[r2SCAN+rVV10] CdC6H9N9·3H2O (space group Cc): bulk elastic modulus = 26 GPa
[r2SCAN] (100) SnPdS surface (space group P2_13): ionization potential = 5.13 eV
[r2SCAN+U with 4 eV on V] (011) VBa2O4 surface (space group P2_1/c), on: cation, u: V 4 (remark: with the H2O split): adsorption energy for H2O bound to a cationic metal or metalloid centre = -1.38 eV, cation-site adsorption energy of CO relative to that of H2O = 1.13 eV
[the study of adsorption in HSE06+D4 (starting from r2SCAN's structures)] Nb6RhPd (space group Pm-3), (100) surface: CO adsorption energy (HSE06+D4) = -3.314 eV
[the study of doping limits (r2SCAN+rVV10, against HSE06's band edges)] TeS2 (space group R-3m): n-type doping limit below the conduction band minimum = 0.13 eV, p-type Fermi level limit above Ev = 0.78 eV
[a search for surface states (r2SCAN)] calcite-type InBO3 (space group R-3c): computed in-gap extent of unoccupied surface states below the bulk CBM = 0.16 eV, computed extension of filled surface states into the gap from the valence band edge = 0.56 eV, computed energy range of the band gap covered by surface states = 0.72 eV
[optB88-vdW] Td-IrTaTe4: average volume per atom = 27.2 Å³/atom
[HSE06] SnKSb (space group P6_3mc): computed direct gap Eg^dir = 0.78 eV
[r2SCAN] La2Ni3Ga5 (space group Ibam): bulk elastic modulus = 99 GPa
[HSE06+D3] Ga4HgSb4Te (space group R3m): computed direct gap Eg^dir = 0.79 eV, computed fundamental gap including spin–orbit effects = 0.52 eV, density = 6.33 g/cm3, ΔE vs. competing phases = 10 meV atom⁻¹
[r2SCAN] BiAgTe2 (space group R-3m): modulus of rigidity = 19 GPa, Young's modulus E = 51 GPa
[RPBE] (0001) SnY4N3 surface (space group P6_3/mmc): RPBE adsorption energy of H = -1.28 eV